First-principles data

## amorphous SiO2 with 4.1 OH per nm², reaction O-H* + O-Hf(NEt2)3* → (O)2Hf(NEt2)2* + HNEt2 (later ligand exchange; following O-H* + Hf(NEt2)4 → O-Hf(NEt2)3* + HNEt2; the grafted Hf is bonded to one O of the surface), 1.45 nm² cell
r²SCAN+rVV10 results
remark: one patch of a glass that a learned potential made
net Bader charge of the reacting O atom at the saddle point: -1.52 e
net Bader charge of the reacting H atom at the saddle point: 0.58 e
net Bader charge of the reacting Hf atom at the saddle point: 2.50 e
net Bader charge of the reacting N atom at the saddle point: -1.27 e